Calculated properties

PBEsol run on bare (0001) facet of β-phase Si₃N₄, band of the C-H stretch of CH3 bonded to two Si (the 2nd highest in wavenumber of 3 such; one mode per cell) at the reacting site after the step SiMe3(NMe2) → SiMe3* + NMe2*, computational cell 1.5 nm² in area (remark: not checked against measurements; the product may have lower forms) finished: per-cell infrared absorption intensity for light polarized normal to the surface = 11 km/mol
RPBE run on B diffusion along the coincidence interface of Ru(0001) with Si-terminated 3C-SiC(111), near-coincidence 4:3 cell, rotated through 30°, SiC layer under 1.4% and 1.4% in-plane strain (remark: the same calculation in r2SCAN missed its lab check; an idealized interface) finished: boron interstitial migration energy in the [2-1-10] direction = 1.98 eV, boron interstitial migration energy in the [01-10] direction = 1.98 eV
ωB97M-V/C-PCM//B3LYP-D4 run on aqueous-phase hydrolysis of the Sn-O linkage by H₃O⁺ in the Sn(OH)₃-OSn(OH)₃ cluster representing SnO₂, 3 additional explicit water molecules, 1 M etchant, hydrolysis (remark: this method missed its lab check; the change with temperature is unreliable; the metal has fewer neighbors than in many solids, so may react far more easily than its film; the metal may hold too few waters; ωB97M-V's barriers on metals are below measured ones; forms with a further bridge, which can be much lower, were left out) finished: per-bond log10 TST rate (rate in s⁻¹) for 1 M etchant at T = 80 °C = 4.6, per-bond log10 TST rate (rate in s⁻¹) for 1 M etchant at T = 160 °C = 6.0
r2SCAN run on aluminium nitride (AlN) (space group P6₃mc, hexagonal), (10-14) surface plane, wurtzite structure, slab thickness 18.1 Å, relaxed in a (1×1) cell, cut at an interplanar gap of 0.38 Å, both terminations Al, for the N 1.09 Å down from the outermost atom on one side (remark: the clean faces are a reconstruction, which may need heat to form; may depend on the slab's thickness) finished: vertical shift from the bulk lattice site (positive towards the vacuum) = 0.03 Å, in-plane shift Δr∥ from the bulk lattice site = 0.04 Å, q_Bader = -2.43 e, d_min(N-Al) = 1.816 Å, local magnetic moment = 0.00 Bohr magnetons
r2SCAN run on Zn₂SnO₄ (P₄₁₂₂) with Si replacing 6.25% of the Zn atoms, i.e. 1.5×10²¹ Si atoms per cm³, periodic supercell, dopant charge state q = 0, site next to 4 O, undoped r2SCAN cell parameters, site point group 2, SOC not included (remark: the same calculation in HSE06 missed its lab check; another form is close in energy, and other methods may prefer it) finished: Burstein–Moss shift ΔEBM (undoped host, rigid bands, same electron concentration) = 1.912 eV, electron effective mass from the plasma frequency (undoped host, rigid bands, same n) = 0.591 m_0, bare plasma energy for the same number of electrons in the rigid bands of the undoped host = 2.68 eV
TASK on r²SCAN geometries run on InGaZnO4 (R3m) with B on 6.25% of the Ga sites (7.7×10²⁰ cm⁻³), crystal with Ga and Zn in separate layers, periodic array of neutral dopants, at the undoped r2SCAN lattice, site symmetry m, no spin-orbit coupling (remark: not checked against measurements; the valence band edge is ill-defined) finished: doping shift ΔEv of the lowest-energy component of the split VB edge = -0.155 eV, spectral weight carried by the lowest component of the split valence band maximum = 60 %, shift of the second-lowest VBM sublevel (doped − undoped) = 0.304 eV, spectral weight of the second-lowest VBM-derived level = 31 %
ωB97M-V/SMD//B3LYP-D4 run on second saddle point for aqueous scission of the Si-O bond in Si(CH₃)F₂-OSiH₃ by the HF₂⁻ anion (low-k SiCOH cluster model), 3 further explicit waters, etchant at 1 mol/L, associative path; at this point: H transfer (remark: the vibrations don't confirm a saddle) finished: Si-O Wiberg bond order (bond to the leaving group) = 0.42, intrinsic atomic orbital (IAO) charge on the Si center = 1.93 e, q_IAO(leaving O) = -0.92 e
ωB97M-V//PBE0-D3(BJ) run on gas-phase reaction Cu(acac)(PH3) → Cu(acac) + PH3, acac: acetylacetonato (remark: this method missed its lab check) finished: Gibbs free energy of reaction at 500 K and 1 bar = 57 kJ/mol, Gibbs free energy of reaction at 700 K and 1 bar = 28 kJ/mol
r²SCAN with semicore states run on In-Ga-Zn oxide (amorphous, 1:4:1 metal atomic ratio), Zn atom (bonded to 4 O at 1.92 to 2.00 Å), defect-free quenched configuration #5 (remark: such values missed their lab check; a learned potential made the glass) finished: ⁶⁷Zn NQCC (C_Q) = 13.4 MHz
DD-PBE0 on r²SCAN geometries run on amorphous GeSe₂ with one added Rh atom, net charge +1, Fermi energy at midgap, cell average over ground-state sites (remark: not checked against measurements; a learned potential made the glass; the guest binds to a flaw of the glass in some cells) finished: insertion energy relative to an isolated Rh atom = -5.75 eV
r²SCAN+rVV10 run on free-standing rutile (P42/mnm) SnO₂(100) slab with 6 cation layers, 2×1 surface supercell (30 Å²), each surface carrying 1 additional O as peroxo species (remark: not checked against measurements) finished: effective coordination number (ECN) in cation layer 1 from the surface, top and bottom averaged = 5.3, effective coordination number (ECN) in cation layer 2 from the surface, top and bottom averaged = 6.0, effective coordination number (ECN) in cation layer 3 from the surface, top and bottom averaged = 6.0
r2SCAN run on amorphous In-Zn oxide (In:Zn = 1:1), O atom (bonded to 2 In and 2 Zn; 3.38 Å from the defect) at interstitial H (charge -1; as a hydroxyl; nearest metals In at 2.2 Å, Zn at 2.3 Å, Zn at 2.3 Å, Zn at 2.5 Å and Zn at 2.8 Å) (remark: such values missed their lab check; a learned potential made the glass; it may ionize in a larger cell; metals trap two of the electrons, and in HSE06 such forms are almost never as stable as charge +1) finished: electric quadrupole coupling constant C_Q of the O-17 nucleus = 3.17 MHz, EFG asymmetry parameter η = 0.45
HSE06 run on single O vacancy in the near-interface region of an amorphous SiO₂/(-201)-oriented β-Ga₂O₃ structure, 2.9 Å from interface 1 on the β-Ga₂O₃ side, 4-fold Ga-coordinated site (remark: one site in one model) finished: total spin magnetization in charge state -1 = 1 Bohr magnetons, nearest Ga–Ga spacing across the vacancy for q = -1 = 2.53 Å, largest atomic Hirshfeld spin population, on Ga, charge state -1 = 0.45 Bohr magnetons
binary-encounter-Bethe (BEB) theory on G0W0 levels//ωB97X-D3(BJ) run on gaseous MoCpCl2, name: dichloro(cyclopentadienyl)molybdenum (remark: not checked against measurements) finished: σ_max (total electron-impact ionization) = 24.3 Å², E(σ_max) for electron-impact ionization = 70 eV
rev-vdW-DF2 run on NH₂ adsorbed on the MeCp-precovered Rh(211) surface (1.7 MeCp/nm²), slab area 1.78 × 10⁻¹⁴ cm² per cell (remark: the layer has a lower arrangement that the search missed) finished: shortest N–Rh bond length between adsorbate and surface = 2.05 Å, d_N–H of the adsorbed species = 1.02 Å
DD-RSH-CAM run on stibnite antimony(III) sulfide (space group Pnma, orthorhombic), W on the Sb site (W_Sb), substitutional on Wyckoff letter c (multiplicity 4), sulfur coordination number 5, mean neighbour distance 2.70 Å finished: maximum stable charge state = 3 e
r²SCAN with semicore states run on In-Ga-Zn oxide (amorphous, 2:1:3 metal atomic ratio), Ga atom (bonded to 4 O at 1.87 to 1.94 Å), defect-free quenched configuration #4 (remark: such values missed their lab check; a learned potential made the glass) finished: quadrupole interaction constant C_Q of the ⁷¹Ga nucleus = 19.1 MHz
ωB97X-D3(BJ) run on insertion reaction AlF₃ + SiHCl → Al(SiHClF)F₂ in the gas phase finished: Hirshfeld (stockholder) charge of aluminum in the product = 0.64 e, Hirshfeld (stockholder) charge of silicon in the product = 0.31 e
LDA run on polar orthorhombic (Pca21) Hf0.5Zr0.5O2 with Ce on 12.5% of the cation sites, (111) film at 0% biaxial strain, one quasi-random Hf14Zr14Ce4O64 cell, uniform polarization reversal with the polar and spacer layers swapping roles (remark: the same calculation in r2SCAN+rVV10 missed its lab check; real films switch at far lower fields) finished: intrinsic coercive field for forward switching, from the steepest slope of the energy path = 9.1 MV/cm, backward intrinsic coercive field (maximum-slope estimate from the switching path) = 7.6 MV/cm
r2SCAN run on 3C-carborundum (space group F-43m, cubic), B–B defect pair (B_Si–B_C), 3C polytype, charge +1, C3v symmetry, atom: the defect's B nearest to C, with 3 C as neighbours (remark: a nearby empty level may soften the modes too much; may depend on the cell's size and k-points) finished: Einstein wavenumber ν̃_E in the stiffest direction with the remaining atoms held fixed = 726 cm-1, single-atom vibrational frequency along the axis of intermediate stiffness with all other atoms frozen = 713 cm-1, single-atom vibrational frequency in the softest direction with all other atoms frozen = 580 cm-1
HISS run on O dangling bond (back-bonded to two Hf atoms) with added H near the amorphous HfO₂/monolayer WS₂ interface, depth in a-HfO₂ = 1.5 Å, relative to interface 2 (remark: one site in one model; a lower structure may be missing; not checked against measurements) finished: passivation ΔE referenced to molecular H₂, midgap Fermi level of single-layer WS₂, negative if exothermic = -1.97 eV
PBEsol run on wolfram (W) (space group Im-3m, cubic), ordered substitutional alloy with Zr occupying 1/16 of the W sites, W₁₅Zr cell in Pm-3m, no net charge finished: lattice constant a_avg expressed for the parent unit cell = 3.169 Å
rev-vdW-DF2 run on the reaction CH3C(CH2)CH2* → tmm* + H* on Hf/N-terminated HfN(100), tmm: trimethylenemethane (remark: not checked against measurements) finished: ΔE_rxn (species adsorbed separately) = -0.09 eV
r²SCAN ΔSCF on r²SCAN+rVV10 geometries run on hexagonal La₂O₃(0001) hydroxylated to 10.0 OH groups/nm², C atom (in C6H17HfN2O; bonded to 3 H and N; one of 2 alike) of the adsorbed product of the step O-Hf(NEtMe)3* + H2O → O-Hf(NEtMe)2(OH)* + HNEtMe (earlier: Hf(NEtMe)4 binds at O-H and loses NEtMe as HNEtMe), at a coverage of 0.83/nm² (remark: not checked against measurements; one of several forms of this termination; the surface is metastable, as it has a lower form; the product may have lower forms) finished: initial-state C 1s binding energy shift vs. C bonded to 3 H and N in gas-phase Hf(NEtMe)4, mean of 4 such atoms = -0.72 eV